Calculated properties

LaCO (space group C2/m) by r²SCAN+rVV10 -> shear modulus G 25 GPa, Young's modulus 68 GPa